DFT results

When Gd,F-codoped polar orthorhombic Hf₀.₅Zr₀.₅O₂ (Pca2₁) with Gd on 3.12% of cation sites and F on 1.56% of anion sites (σ = 0, Zr₁₆Hf₁₅GdO₆₃F SQS (one configuration), homogeneous P reversal through P4_2/nmc) is calculated with PBEsol (remark: the same calculation in r2SCAN+rVV10 missed its lab check; real films switch at far lower fields), the Ec,int from the path's maximum slope, forward direction is 12.5 MV/cm and the theoretical intrinsic coercivity from the steepest slope of the polarization-reversal path, backward is 13.1 MV/cm. When the etch step (*O)Si(CH3)3 + H2O(g) → (*O)Si(CH3)2(OH) + CH4(g) (H2O replacing CH3) on α-cristobalite SiO2(101) with 2.4 OSiMe3 and 2.4 OH per nm² (1.63 nm² cell) is calculated with r2SCAN+rVV10 (remark: not checked against measurements; includes a rearrangement after desorption), the product desorption energy is -0.06 eV.